Interstitial O in bixbyite indium sesquioxide (space group Ia-3) (charge +1, spin 1/2, about C1 symmetry, nucleus: In with 6 O at 2.08 to 2.26 Å, 2.18 Å from the atom with the most spin) was studied in HSE, where its ¹¹⁵In nuclear quadrupole coupling constant equals 222 MHz, its quadrupole asymmetry parameter equals 0.41, its site spin magnetisation (Voronoi-cell integration) equals -0.003 electrons, its PAW-sphere s spin population of the atom equals -0.002 electrons and its l = 1 component of the spin population in the atom's PAW sphere equals -0.003 electrons.